Computed values

When a substitutional yttrium impurity at the cobalt site in fluorite-type cobalt disilicide is calculated with DFT-PBEsol (remark: not checked against measurements), the relaxation volume ΔV<sub>rel</sub> is 21.1 Å3, the (dE_f/dε_∥)_min over orientations, (001) biaxial strain, tension positive is -256 meV/%, the maximum dE_f/dε over defect orientations for biaxial tensile strain in the (001) plane is -167 meV/%, the lowest slope of formation energy vs. tensile strain among defect orientations, uniaxial stress along [100] is -82 meV/% and the dE_f/dε for uniaxial stress ∥ [100] (ε > 0 in tension, max. over orientations) is -27 meV/%.
We ran r²SCAN-D4/SMD//B3LYP-D4 on H<sub>3</sub>PO<sub>4</sub>-induced Si–O bond rupture in aqueous solution for the borosilicate glass model SiF<sub>3</sub>-OB(OH)<sub>2</sub> (3 further explicit waters, etchant at 1 mol/L, associative path) (remark: this method missed its lab check) and found that its free energy of intermediate 1 (adduct) at 25 °C with respect to the separated reactants is -6.6 kJ/mol.
We ran PBEsol (partly with r²SCAN force constants) + T-matrix and Boltzmann transport on Ir on Ge's site in zinc-blende GeSi (F-43m) (ordered model, neutral, 1 unpaired electron, 1e20 defects/cm³) (remark: the same calculation in r2SCAN missed its lab check; leaves out scattering by the defect's spin or reorientation; from a small supercell, whose images affect the defect strongly; the real, disordered material conducts heat much less well) and found that its average phonon-defect scattering rate at 0.5 THz due to force-constant changes only is 0.12 ns⁻¹, its average phonon-defect scattering rate at 1 THz due to force-constant changes only is 2.7 ns⁻¹, its average phonon-defect scattering rate at 1.5 THz due to force-constant changes only is 37 ns⁻¹, its average phonon-defect scattering rate at 2 THz due to force-constant changes only is 140 ns⁻¹, its average phonon-defect scattering rate at 3 THz due to force-constant changes only is 63 ns⁻¹ and its average phonon-defect scattering rate at 4 THz due to force-constant changes only is 57 ns⁻¹.
We ran LDA on r²SCAN+rVV10 geometries on a free-standing (100) film of 6 cation layers cut from polar orthorhombic (Pca21) HfO2 (polar axis c, 1×2 cell, bare, doped with 1 Al for Hf and 1 F for O per 51 Å² cell, dopants in the outermost cation layer) (remark: not checked against measurements) and found that its doping energy per Al atom with corundum Al2O3 and HF as reservoirs, forming monoclinic HfO<sub>2</sub> and H<sub>2</sub>O is -1.560 eV per Al and its vacuum-level step change ΔΔE_vac (doped minus undoped, dopant side minus opposite side) is 0.69 eV.
When the elementary step Nb(CH<sub>3</sub>)* → CH<sub>3</sub>* + Nb* on an Si-terminated NbSi<sub>2</sub>(10-12) slab carrying 9.8 preadsorbed Si per nm² (1.53 nm² cell) is calculated with harmonic transition-state theory on optB88-vdW//rev-vdW-DF2 (remark: the same calculation in rev-vdW-DF2 missed its lab check on clean surfaces' barriers; the surface itself rearranges), the 200 °C forward rate constant, log10(k/s⁻¹) is 4.9, the 300 °C forward rate constant, log10(k/s⁻¹) is 6.0, the 400 °C forward rate constant, log10(k/s⁻¹) is 6.8 and the log10 of the reverse reaction rate per site in s⁻¹ at unit coverages and 300 °C is 1.2.
We ran PBE0-D3(BJ)//ωB97X-D3(BJ) on the gas-phase dissociative ionization e⁻ + ZrCl2(NMe2) → ZrCl2 + NMe2⁺ (rearranged) + 2 e⁻ (remark: not checked against measurements) and found that its thermodynamic threshold (T = 0 K) is 9.91 eV.
We ran LAK on r²SCAN geometries on an In atom (bonded to 6 O; 3.78 Å from the defect) at an O vacancy holding two H (charge 0; as two H on metals; the missing O was bonded to 2 In and 2 Zn; nearest metals Zn at 1.9 Å, In at 2.4 Å, Zn at 2.6 Å, In at 2.8 Å and Zn at 3.0 Å) in a-InZnO (In:Zn = 1:2) (remark: such values missed their lab check, which had only other elements; a learned potential made the glass) and found that its ¹¹⁵In NMR quadrupolar coupling parameter C_Q is -172 MHz.
When the reaction Al(C2H5)(dmap)* → Al(dmap)* + C2H5* on Al-terminated Ni2Al3(10-11) (dmap: 1-dimethylamino-2-propoxide) is calculated with optB88-vdW//rev-vdW-DF2 (remark: this method puts whole depositions too far uphill), the reaction energy at infinite separation of the adsorbed species is -0.05 eV.
When N at the Σ19 symmetric tilt grain boundary of bcc W with boundary plane (116) and tilt axis [1-10] (one solute atom per 0.62 nm²) is calculated with DFT (r2SCAN) (remark: only its sign was checked against measurements; the host has moments that may be an artifact), the change in Griffith work of interfacial separation per solute atom (Rice-Wang, negative if embrittling), solute kept at the site where cleavage finds it is -0.29 eV and the change in ideal work of separation per area, solute remaining where cleavage leaves it is -0.08 J/m^2.
When the aqueous [Sc(C<sub>2</sub>O<sub>4</sub>)<sub>2</sub>(H<sub>2</sub>O)<sub>3</sub>]⁻ ion (pentagonal bipyramidal, singlet, ligand bound by 4 carboxyl O; ligand, in any protonation state: oxalate) is calculated with B3LYP-D4/C-PCM with no outer waters, the minimum Sc–O_carboxyl bond distance is 2.099 angstrom, the longest bond distance between Sc and a carboxyl O of the ligand is 2.168 angstrom, the shortest scandium–water bond length is 2.214 angstrom and the greatest scandium–oxygen bond length to an aqua ligand is 2.246 angstrom.
We ran harmonic transition-state theory on rev-vdW-DF2 on the reaction RuCp2* → Ru(Cp)* + (Cp)* on Ru(0001) precovered with 7.5 CO per nm² (1.59 nm² cell) (remark: this method missed its lab check on clean surfaces' barriers; DFT didn't follow the whole path; may be too fast, as any rise to the separated fragments isn't counted) and found that its 200 °C forward rate constant, log10(k/s⁻¹) is 0.5, its 300 °C forward rate constant, log10(k/s⁻¹) is 2.7 and its 400 °C forward rate constant, log10(k/s⁻¹) is 4.2.
When a pair made of a substitutional scandium impurity at the hafnium site and a substitutional yttrium impurity at the hafnium site in m-hafnia (charge -1, spin 1/2, about C1 symmetry, nucleus: Sc with 7 O at 2.06 to 2.26 Å, part of the defect, 2.15 Å from the atom with the most spin) is calculated with r²SCAN on HSE06 geometries (remark: not checked against measurements; this charge is never the stable one), the scandium-45 quadrupole coupling constant (QCC) is 6.94 MHz.